Formula	Space group	Case	Method	Remark	Result
ZnGaInO₄	-	O PKA, layered, Ga/Zn-ordered structure, axes b < a < c, bonded to 2 Ga and 2 Zn, 182-atom cell at 0 K, kicked along [-0.03 -1 -0.16], 44° from pointing at a bonded neighbour, on a line that passes 0.7 Å from the Ga atom 3.9 Å ahead, one trajectory after a recoil of 17.2 eV	r2SCAN molecular dynamics	-	final PKA displacement 4.8 Å
hexagonal GaN	P6₃mc	cleavage fracture along a (101̄0) sheet of H_i defects, wurtzite structure, 6.04 H per nm² or 1 per primitive cell of the plane, neutral cell, cut between atomic planes 1.84 Å apart, with Ga and N outermost on both sides	r2SCAN+rVV10 on r2SCAN geometries	not checked against measurements; the guests shear the closed cell, which makes the changes in the works too low	change in relaxed ideal work of fracture per H atom (energy at the new surface minus that in the bulk, negative if embrittling) -3.00 eV; relative change in relaxed work of separation with respect to the pure crystal -70.4 %; Griffith work of fracture after relaxation (both fracture surfaces together) 1.222 J/m^2